DFT results

r²SCAN on HSE06 geometries predicts that Si on Al's site next to a vacancy of Al in wurtzite AlN in P63mc (charge +1, spin 3/2, about C1 symmetry, nucleus: N with 3 Al at 1.87 to 1.89 Å, 3.52 Å from the atom with the most spin, mean of 2 alike) (remark: the ground state is unsure) has a ¹⁴N nuclear quadrupole coupling constant of 5.26 MHz and a net spin within the atom's Voronoi cell of 0.790 electrons.